orthorhombic VNbN₂ [#51] by DFT (PBEsol) -> volume per atom 9 Å3/atom
HfMoSeTe3 [P3m1], +2% biaxial strain in the (0001) plane, other dimensions held by DFT (PBE) -> DOS within ~0.2 eV of EF 0.226 states/eV per atom
trigonal Al₃PAsSb [#156] by DFT (PBE) -> lattice parameter a 4.113 Å, lattice parameter c 10.11 Å, crystallographic density Dx 3.459 g/cm3, mean nearest-neighbour distance 2.469 Å, minimum distance from P to its nearest neighbors 2.390 Å, first-shell P bond distance (max.) 2.476 Å
TiGeO4 [P-421m], -2.25% biaxial strain in the (001) plane by DFT (r2SCAN) -> ε⊥ (normal to the (001) plane) 1.684 %
tetragonal MgSnO₂ [#99], external pressure of 3 GPa by PBE+D3(BJ) -> hole effective mass (harmonic mean over directions) 0.694 m0
Ga2AlPAs2 [P3m1], +2.4% uniaxial strain along [0001] by DFT (PBE) (remark: doubtful) -> static k value 14
C40 vanadium disilicide [#181], uniaxially strained by -3% along [11-20] by rev-vdW-DF2 -> DOS within ~0.2 eV of EF 0.589 states/eV per atom
InGaAlN3 [Cm] by DFT (PBE) -> electron band mass 0.15 m0